Simulation summary

Calculations on the N_C–V_C center in 4H-carborundum [P63mc] (on the hexagonal site of C and the quasi-cubic site of C, net spin 0 μB at charge +1 and 1 μB at charge 0, in a metastable form at charge +1) with HSE06 + one-dimensional multiphonon theory (remark: from an extrapolated curve; other routes probably dominate; such values missed their lab check badly, and real capture can be far faster) yield a direct multiphonon electron capture cross-section at 300 K, charge state +1 of 5.5e-19 cm², a direct multiphonon electron capture cross-section at 150 K, charge state +1 of 4e-19 cm², a direct multiphonon electron capture cross-section at 450 K, charge state +1 of 1.1e-18 cm², an electron capture coefficient C_n at 300 K by direct multiphonon capture, initial charge state +1 of 1.1e-11 cm³/s and a thermal activation energy of σ_n near 300 K, electron capture at q = +1 of 0.03 eV.